formula; symmetry; case; theory; workfunction [eV]
Y2SiTe; R-3m; (10-14) surface; r²SCAN; 3.94
hexagonal hafnium gallium nitride Hf₂GaN(101̄0); P6₃/mmc; -; r2SCAN+rVV10; 3.77